Simulation summary

Cd<sub>3</sub>S<sub>3</sub>O<sub>10</sub> (P2<sub>1</sub>, no. 4), on the lattice of Cd3Se3O10; PBEsol; avg. NN distance r<sub>NN</sub>: 1.663 Å; mean first-shell distance at the S site: 1.535 Å